{"formula": "galena (PbS)", "sg": "Fm-3m, No. 225", "case": "H-for-S substitution (H_{S})", "xc": "DD-RSH-CAM", "shortest H–Pb bond length, q = +1 [angstrom]": 2.26, "distance of the H atom from the lattice site, charge +1 [angstrom]": 0.93}